Calculated properties

crystal & space group & system & theory & result \\
\hline
Al3As2Sb & I-4m2 & +2.25% biaxial strain in the (110) plane & PET-OMat-S+D3(BJ) (machine-learned potential) & ΔE vs. the undeformed cell 7.013 meV per atom; average in-plane stress (tensile positive) 2.015 GPa \\
Nb-Fe-Pt-Sn compound Nb$_2$FePtSn$_2$ & I$\bar{4}$2d, no. 122 & biaxially strained by +1.5% in the (100) plane & r2SCAN & ΔE vs. the undeformed cell 7.551 meV per atom; average in-plane stress (tensile positive) 4.199 GPa \\
cesium zinc fluoride Cs$_2$ZnF$_5$ & P4/mmm, no. 123 & biaxially strained by -2% in the (001) plane & PBEsol & ΔE vs. the undeformed cell 1.429 meV per atom; average in-plane stress (tensile positive) -0.614 GPa \\
indium monoxide & I4/mmm, no. 139 & biaxially strained by -1% in the (001) plane & PET-OMAD-S+D3(BJ) (machine-learned potential) & ΔE vs. the undeformed cell 1.899 meV per atom; average in-plane stress (tensile positive) -1.728 GPa \\
Cd3Hg2S5 & R3m & -1% uniaxial strain along [0001] & r2SCAN+D3(BJ) & ΔE vs. the undeformed cell 0.492 meV per atom; stress along the uniaxial loading direction (positive for tension) -0.618 GPa \\
Ga2AlN3 & P3m1 & +3% uniaxial strain along [0001] & vdW-DF3-opt1 & ΔE vs. the undeformed cell 11.29 meV per atom; stress along the uniaxial loading direction (positive for tension) 10.88 GPa \\
Sn$_3$Pt$_2$S$_8$Se$_2$ & P3m1, no. 156 & [11$\bar{2}$0] axis strained uniaxially by -1% & r2SCAN+rVV10+SOC & ΔE vs. the undeformed cell 0.943 meV per atom; stress along the uniaxial loading direction (positive for tension) -1.387 GPa \\
MgZn$_3$S$_3$Se & Amm2, no. 38 & biaxially strained by -3% in the (001) plane, cell otherwise fixed & PBEsol & ΔE vs. the undeformed cell 18.65 meV per atom; average in-plane stress (tensile positive) -5.101 GPa \\
lithium copper scandium selenide LiCuSc$_2$Se$_4$ & I$\bar{4}$2m, no. 121 & +3.6% [100]/[001] shear strain & PBEsol & ΔE vs. the undeformed cell 1.084 meV per atom; shear stress 0.397 GPa \\
HfTiSi2O8 & C222 & -1.5% uniaxial strain along [010] & r2SCAN & ΔE vs. the undeformed cell 1.685 meV per atom; stress along the uniaxial loading direction (positive for tension) -3.372 GPa \\
baddeleyite titanium dioxide & - & biaxially strained by +3% in the (001) plane, cell otherwise fixed & PET-MAD-S 1.6 (machine-learned potential) & ΔE vs. the undeformed cell 15.49 meV per atom; average in-plane stress (tensile positive) 7.338 GPa \\
Ni-Cu-Ag compound NiCu$_3$Ag$_2$ & P$\bar{3}$m1, no. 164 & [0001] axis strained uniaxially by -1% & EAM (force field) & ΔE vs. the undeformed cell 0.624 meV per atom; stress along the uniaxial loading direction (positive for tension) -1.438 GPa \\
Si2N2O & Cmc21 & +4.5% biaxial strain in the (001) plane, other dimensions held & PET-OMAD-S (machine-learned potential) & ΔE vs. the undeformed cell 56.42 meV per atom; average in-plane stress (tensile positive) 16.31 GPa \\
NaKInGaF6 & F-43m & +4.5% shear strain between [001] and [110] & PBEsol & ΔE vs. the undeformed cell 1.128 meV per atom; shear stress 0.603 GPa \\
PtSnSeS$_2$ & C2/m, no. 12 & biaxially strained by -2.25% in the (010) plane, cell otherwise fixed & rVV10 & ΔE vs. the undeformed cell 4.960 meV per atom; average in-plane stress (tensile positive) -1.517 GPa \\
9R-barium ruthenate & R$\bar{3}$m, no. 166 & [11$\bar{2}$0] axis strained uniaxially by -1.2% & HSE06 & ΔE vs. the undeformed cell 0.907 meV per atom; stress along the uniaxial loading direction (positive for tension) -1.760 GPa \\
Ag$_2$HgGeS$_3$Te & Cm, no. 8 & biaxially strained by +1.5% in the (001) plane & optPBE-vdW & ΔE vs. the undeformed cell 1.210 meV per atom; average in-plane stress (tensile positive) 0.512 GPa \\
Hf$_2$CN$_4$ & P$\bar{3}$m1, no. 164 & [0001] axis strained uniaxially by -1% & PET-OMat-S (machine-learned potential) & ΔE vs. the undeformed cell 1.068 meV per atom; stress along the uniaxial loading direction (positive for tension) -2.733 GPa \\
GaAl4N5 & Imm2 & +1% uniaxial strain along [100], other dimensions held & PET-OMAD-S (machine-learned potential) & ΔE vs. the undeformed cell 1.173 meV per atom; stress along the uniaxial loading direction (positive for tension) 3.566 GPa \\
Ag2HgSnS4 & I-42m & -1% uniaxial strain along [001] & MACE-MPA-0 (machine-learned potential) & ΔE vs. the undeformed cell 0.154 meV per atom; stress along the uniaxial loading direction (positive for tension) -0.183 GPa \\
CaMg2H6 & P4/mmm & +0.8% biaxial strain in the (110) plane & r2SCAN & ΔE vs. the undeformed cell 0.509 meV per atom; average in-plane stress (tensile positive) 0.858 GPa \\
silicon carbide & P$\bar{6}$m2, no. 187 & [11$\bar{2}$0] axis strained uniaxially by -1% & GFN1-xTB (tight binding) & ΔE vs. the undeformed cell 1.731 meV per atom; stress along the uniaxial loading direction (positive for tension) -3.448 GPa \\
In3GaSe4 & R3m & +3% biaxial strain in the (0001) plane, other dimensions held & r2SCAN+D3(BJ) & ΔE vs. the undeformed cell 14.68 meV per atom; average in-plane stress (tensile positive) 2.598 GPa \\
lead telluride & P6$_3$/mmc, no. 194 & biaxially strained by +1.2% in the (11$\bar{2}$0) plane & rev-vdW-DF2 & ΔE vs. the undeformed cell 2.053 meV per atom; average in-plane stress (tensile positive) 0.745 GPa \\
lithium thallium sulfide LiTlS & P3m1, no. 156 & +2.25% [0001]/[1$\bar{1}$00] shear strain & MS1 & ΔE vs. the undeformed cell -1.702 meV per atom; shear stress -0.072 GPa \\
indium gallium nitride InGa$_3$N$_4$ & P$\bar{4}$m2, no. 115 & [100] axis strained uniaxially by +1.5% & PET-OMat-S+D3(BJ) (machine-learned potential) & ΔE vs. the undeformed cell 2.052 meV per atom; stress along the uniaxial loading direction (positive for tension) 3.438 GPa \\
potassium orthovanadate & I$\bar{4}$2m, no. 121 & biaxially strained by -1% in the (001) plane & PET-OMat-S (machine-learned potential) & ΔE vs. the undeformed cell 0.474 meV per atom; average in-plane stress (tensile positive) -0.367 GPa \\
Mo2 S1 Se1 Te2 & R3m & +1.2% (0001) biaxial strain & rVV10 & ΔE vs. the undeformed cell 3.419 meV per atom; average in-plane stress (tensile positive) 1.966 GPa \\
strontium tantalum niobium fluoride Sr$_2$TaNbF$_{14}$ & Pm, no. 6 & biaxially strained by +1.5% in the (001) plane & PBEsol & ΔE vs. the undeformed cell 1.522 meV per atom; average in-plane stress (tensile positive) 1.192 GPa \\
AlBN2 & P-4m2 & +2% biaxial strain in the (001) plane & r2SCAN & ΔE vs. the undeformed cell 9.841 meV per atom; average in-plane stress (tensile positive) 9.954 GPa \\
Co$_2$SbAsS$_2$ & P2$_1$, no. 4 & [001] axis strained uniaxially by +3% & r2SCAN & ΔE vs. the undeformed cell 11.77 meV per atom; stress along the uniaxial loading direction (positive for tension) 7.856 GPa \\
scandium gallium zinc oxide ScGaZnO$_4$ & R3m, no. 160 & biaxially strained by +1.5% in the (0001) plane & r2SCAN & ΔE vs. the undeformed cell 4.685 meV per atom; average in-plane stress (tensile positive) 4.313 GPa \\